crystal & functional & remark & Ir-N distance (new bond in the first product) [Å] & Ir-N Mayer bond order (new bond in the first product) & Hirshfeld charge on the Ir in the first product [e] \\
\hline
gas-phase reaction of IrF₆ with (CH₃)₂NNH₂ to form Ir(CH₃N(CH₃)NH)F₅ by proton transfer and HF elimination & ωB97X-D3(BJ) & spin-contaminated & 1.93 & 1.05 & 0.62 \\